## monoclinic hafnium dioxide (P2$_1$/c), complex of a titanium-for-hafnium substitution and a tin-for-hafnium substitution, charge -1, spin 1/2, about C1 symmetry, nucleus: Ti with 7 O at 2.02 to 2.28 Å, part of the defect and with the most spin
PBEsol on HSE06 geometries results
Voronoi spin population of the atom: 0.790 electrons